hexagonal TaB₂(10-11) grown on orthorhombic As₂SO₆(001) by r2SCAN+rVV10 (remark: this method failed a lab check: work of separation) → interfacial work of separation 0.604 J m⁻²
cubic PtAs₂(100) grown on orthorhombic FeSe₂(101) by r2SCAN+rVV10 → interfacial work of separation 1.70 J m⁻², shortest distance across the interface 2.38 Å, interface dipole (ID) 0.496 eV
cubic RuAl(110) grown on tetragonal NbIr(110), coincidence cell 3 by r2SCAN+rVV10 → interfacial work of separation 5.10 J m⁻², shortest distance across the interface 2.45 Å, interfacial contact potential 0.198 eV
I-42d CuBSe2(110) on R-3m Bi2Se3(0001) by r2SCAN+rVV10 → interfacial work of separation 0.242 J m⁻², shortest distance across the interface 3.32 Å, interface dipole (ID) -0.160 eV
Cu(111) on LaScO3(100) (orthorhombic perovskite structure) by r2SCAN+rVV10 (remark: this method failed a lab check: a work of adhesion's change between two substrates) → interfacial work of separation 1.19 J m⁻², W_adh (upper limit 2 × metal surface energy) 1.19 J m⁻², wetting angle θ 111 degrees
cubic Cu(100) grown on cubic Gd₂Sn₂O₇(110) by r2SCAN+rVV10 (remark: this method failed a lab check: work of separation) → interfacial work of separation 0.999 J m⁻²
P-421m BaS3(100) on Immm K2PtS2(011) by r2SCAN+rVV10 → interfacial work of separation 0.300 J m⁻², shortest distance across the interface 3.05 Å, interface dipole (ID) 0.777 eV
hexagonal NbN(10-10) grown on hexagonal Hf(10-11), coincidence cell 3 by r2SCAN+rVV10 → interfacial work of separation 4.01 J m⁻², shortest distance across the interface 2.02 Å, interfacial contact potential 1.52 eV
W(110) (Im-3m) grown on tetragonal IrO₂(100), coincidence cell 3 by r2SCAN+rVV10 → interfacial work of separation 4.64 J m⁻², shortest distance across the interface 1.92 Å, interfacial contact potential -1.20 eV
cubic PrCd(100) grown on cubic TiC(100) by r2SCAN+rVV10 → interfacial work of separation 2.13 J m⁻², shortest distance across the interface 2.54 Å, interfacial contact potential -1.77 eV
orthorhombic GdGaO₃(110) grown on rhombohedral MoS₂(0001) by r2SCAN+rVV10 → interfacial work of separation 0.382 J m⁻², shortest distance across the interface 2.90 Å, interface dipole (ID) 0.0437 eV
cubic Nb(110) grown on cubic ZrRu(110) by r2SCAN+rVV10 → interfacial work of separation 5.02 J m⁻², shortest distance across the interface 2.79 Å, interfacial contact potential 0.428 eV
orthorhombic CoB(110) grown on trigonal PtSe₂(0001) by r2SCAN+rVV10 → interfacial work of separation 1.12 J m⁻², shortest distance across the interface 2.10 Å, interfacial contact potential 0.316 eV
cubic Co(100) grown on cubic ZnSe(100) by r2SCAN+rVV10 (remark: this method failed a lab check: work of separation) → interfacial work of separation 1.90 J m⁻²
cubic HoMg(111) grown on rhombohedral AlF₃(0001) by r2SCAN+rVV10 (remark: this method failed a lab check: work of separation) → interfacial work of separation 1.75 J m⁻²
Fm-3m TiN(100) on Pnma BaCu2Se2(100) by r2SCAN+rVV10 (remark: this method failed a lab check: work of separation) → interfacial work of separation 1.26 J m⁻²